Computed values

## Ca3ZrPd4 [P4/mmm], (110) surface, 12.0 Å film
r²SCAN results
average nearest-neighbor distance: 2.852 angstrom
slab thickness between the outermost nuclei: 10.26 angstrom
smallest interatomic separation: 2.657 angstrom

## Zr5C3N2 [C2/m, #12], Nb_Zr center (site 3 of 3), substitution level 1/15
r²SCAN results
D(E) averaged from about 0.4 eV below to about 0.4 eV above EF: 0.242 states/eV per atom

## Sr2PdGa3 [P-6m2]
PET-MAD-S 1.6 (machine-learned potential) results
formation energy from the elements: -0.7 eV atom⁻¹

## Ir6Cu6Al11Ga [Cm], far pair
HISS results
remark: doubtful: it includes the strain energy of another functional's geometry
pair association energy (negative favors association): 0.011 eV

## IrNiSi4(11-20) slab [R-3m, #166], film 7.8 angstroms in thickness
SevenNet-l3i5 (machine-learned potential) results
surface energy σ: 1.2 J m⁻²

## Heusler TaCo2Al, W_Al center, substitution level 1/8
PBEsol+DMFT results
largest long-lived d-shell local moment in the paramagnetic state: 0.722 Bohr magnetons
maximum instantaneous local moment of a d shell: 1.521 Bohr magnetons

## V7Ge [Pm-3, #200], As_Ge center, substitution level 1/4
r²SCAN+SOC results
remark: doubtful: it includes the strain energy of another functional's geometry
ΔE_sub: -0.5 eV

## ScInO3 [R3], neutral O vacancy (site 2 of 2), 40-atom cell, from the pure elements
MACE-MPA-0 (machine-learned potential) results
defect formation enthalpy ΔHf: 4.1 eV

## Zn7Al [Fm-3m, #225], neutral V_Al center, supercell size: 32 atoms, chemical potential limit: Al-rich
r²SCAN results
remark: doubtful
defect formation enthalpy ΔHf: 0.5 eV

## Fe2IrAl3 [P4/mmm], (101) surface, 11.0 Å film
PET-OMat-S (machine-learned potential) results
surface energy σ: 2.2 J m⁻²

## Na2Li2ZrO4 [C2/m]
HSE06 results
cell parameter a: 11.01 angstrom
lattice constant b: 3.223 angstrom
unit cell dimension c: 7.761 angstrom
theoretical density: 3.284 g/cm^3
average nearest-neighbor distance: 2.049 angstrom
cell angle beta (conventional cell): 127.8 degrees

## Sc4Pt2AgZn [R-3m], (11-20) surface, 7.0 Å film
r²SCAN results
work function: 3.7 eV

## Zr8C5N3 [R-3m], P substituting for C (site 1 of 3), 10% P
r²SCAN+SOC results
D(E) averaged from about 0.4 eV below to about 0.4 eV above EF: 0.238 states/eV per atom

## Ge5Si4C [R3m, #160]
PBEsol results
formation energy from the elements: 0.3 eV atom⁻¹

## theta-TaN [P-6m2, #187], H_N center, with 12.5% hydrogen
r²SCAN results
D(E) averaged from about 0.4 eV below to about 0.4 eV above EF: 0.311 states/eV per atom

## ZnCo11Al6Si12 [P31m, #157]
PBEsol results
D(E) averaged from about 0.4 eV below to about 0.4 eV above EF: 0.253 states/eV per atom

## perovskite SrHfS3(100) slab, film 10.6 angstroms in thickness
r²SCAN results
electron affinity (EA): 4.3 eV

## SrPdAuSn2(100) slab [P4/nmm, #129], film 7.0 angstroms in thickness
HSE06 results
D(E) averaged from about 0.2 eV below to about 0.2 eV above EF: 0.381 states/eV per atom

## Na2NbVS4 [P-6m2, #187], neutral v_S center (6-fold site), supercell of 32 atoms
HSE06 results
remark: doubtful: a missing or small moment may come from starting with too little spin, or none
calculated largest energy gap near the Fermi level: 0.313 eV
calculated energy gap between occupied and unoccupied states: 0.313 eV

## Y3Au4Ga2(010) slab [C2/m, #12], film 6.8 angstroms in thickness
r²SCAN results
average nearest-neighbor distance: 2.720 angstrom
slab thickness between the outermost nuclei: 5.191 angstrom
smallest interatomic separation: 2.592 angstrom

## La2NiSb [Pnma], (010) surface, 6.7 Å film
r²SCAN results
work function: 3.1 eV

## Ta3V2C5 [C2/m, #12], B_C center (next to 3 Ta and 3 V), substitution level 1/15
PET-OMat-S (machine-learned potential) results
ΔE_sub: 0.1 eV

## Nb4AlC2As [P-6m2], neutral Al-on-As antisite, 32-atom cell
HISS results
D(E) averaged from about 0.4 eV below to about 0.4 eV above EF: 0.267 states/eV per atom

## ZrTiN2 [P-3m1, #164], neutral Ti_Zr center, 32-atom host supercell, chemical potentials taken from the elemental phases
r²SCAN results
defect formation enthalpy ΔHf: 0.2 eV